Calculated properties

Formula, Symmetry, Theory, Remark, Result
HfTa4C5, I4/mmm, DFT (PBEsol), -, cell volume per atom 11 Å3/atom
tetragonal Ta4CoAl, "P4/mcc, no. 124", hybrid DFT (HSE06), doubtful: it includes the strain energy of another functional's geometry, enthalpy of formation -0.2 eV atom⁻¹
triclinic In3AlSb4, "P-1, no. 2", WC, -, average DOS within approximately ±0.4 eV of the Fermi level 0.569 states/eV per atom
tetragonal MgSnN2, "I-42d, no. 122", DFT (PBEsol), -, lowest zone-center optical phonon frequency (negative if imaginary) 161.9 1/cm